First-principles data

| formula | space group | case | functional | magnetic moment per atom [μB per atom] | lab value |
|---|---|---|---|---|---|
| Cl4CrFe | Cm, no. 8 | ε_biax = +1.2% in the (001) plane | rev-vdW-DF2 | 1.31 | - |
| MgCuZnO3 | P3m1 | on the lattice of MgCdZnO3 | HSE03 | 0.17 | - |
| SrEuAl8 | Cmmm | -4.5% biaxial strain in the (001) plane, other dimensions held | PBE | 0.68 | - |
| Co4Fe3Ni5 | Pmm2, no. 25 | +1.8% [001]/[010] shear strain | PBE | 1.47 | - |
| CrGe3Y | P63/mmc, no. 194 | ferromagnetically ordered | PBEsol | 0.26 | - |
| europium(II) selenide (EuSe) | Fm-3m, no. 225 | using the EuS cell parameters | r2SCAN | 3.47 | unstrained EuSe (NaCl type, Fm-3m): saturation moment per atom 3.35 μB (0 K, ferromagnetic state in applied field) |
| K2MnO6Sn2 | C2221, no. 20 | - | PBE+U | 0.46 | - |
| B2FeNi | Amm2, no. 38 | -1% strain applied along the [010] axis | vdW-DF-C09 | 0.20 | - |
| Fe6LiP4 | P-6m2, no. 187 | - | PBE | 0.55 | - |
| CoO6WY | P-31c, no. 163 | - | PBE+U | 0.00 | - |
| Br2MnO2Ti | Pmm2, no. 25 | ε_biax = +1% in the (001) plane | rev-vdW-DF2 | 0.83 | - |
| Fe2MnNi9 | Cmmm, no. 65 | at p = 9 GPa | LDA | 1.14 | - |